Computed values

Task: estimate the HSE06 result for CsGeCl3 in Cmc2_1.
Answer: computed least direct gap 2.36 eV

Q: What does rev-vdW-DF2 give for IrC3O3Cl in Pma2?
A: The volume is 17.4 Å³/atom.

Q: What does linear response in LDA give for Be3Pt2Sc in P6/mmm?
A: The largest Stoner factor is 0.44.

Task: estimate the r2SCAN result for Mg4YKSe6 in P-3m1.
Answer: magnetic moment 0.00 μB/atom

Task: estimate the r2SCAN result for Ti4TaN5 in R3m.
Answer: volume 9.8 Å³/atom

Task: estimate the r2SCAN+rVV10 result for the (100) surface of CuPt3O4 in Cmmm.
Answer: surface energy 1.65 J/m2

Q: What does r2SCAN give for an ordered Ge0.2Si0.8C(1 2 1) slab in I-4 (remark: may be polar)?
A: The surface energy is 3.56 J/m2.

Task: estimate the r2SCAN+U, with independent particles result for RhMn2O6 in P4_2/mnm (gap: own, wavelength: 365, period: 100, width: 30, height: 150).
Answer: film's refractive index n at 365 nm 2.85 and film's extinction coefficient k at 365 nm 1.35

Q: What does r2SCAN give for the (01-13) surface of Y3N2S in P-3m1?
A: The work function is 2.50 eV.

Task: estimate the DD-r2SCANH with spin-orbit coupling result for Hg2WO4 in C2/c.
Answer: excess of the least direct gap over the band gap by DD-r2SCANH 0.15 eV

Task: estimate the Boltzmann equation in PET-MAD, on a structure that the potential relaxed and DFT didn't result for AuNaO2 in C2/m (temperature: 300).
Answer: mean lattice thermal conductivity at 300 K by the Boltzmann equation in a learned potential 16.30 W/(m K), lattice thermal conductivity in its best direction at 300 K by the Boltzmann equation in a learned potential 39.65 W/(m K), lattice thermal conductivity in its worst direction at 300 K by the Boltzmann equation in a learned potential 3.27 W/(m K), ratio of the best direction's lattice thermal conductivity to the worst's at 300 K by the Boltzmann equation in a learned potential 12.13, mean lattice thermal conductivity with one isotope of each element at 300 K by the Boltzmann equation in a learned potential 16.31 W/(m K) and mean width of the phonons, as a share of their frequency, at 300 K by the Boltzmann equation in a learned potential 2.77 %

Task: estimate the r2SCAN result for DyLuO2S in P3m1 (remark: 4f moments left out).
Answer: magnetic moment 0.00 μB/atom

Q: What does r2SCAN with independent particles and G0W0's gap, at 230 nm give for ordered Hf0.875Zr0.125O2 in P1?
A: The birefringence at 230 nm, if that lies below the direct gap is 0.084 and the refractive index at 230 nm, if that lies below the direct gap is 2.33.

Task: estimate the HSE06 result for ScOBr in Pmmn.
Answer: computed band gap 4.81 eV

Q: What does r2SCAN give for SrBiTiNbO6 in F-43m?
A: The magnetic moment is 0.00 μB/atom.

Q: What does r2SCAN give for W4Nb3ZrMgLi3O24 in P2?
A: The volume is 11.5 Å³/atom.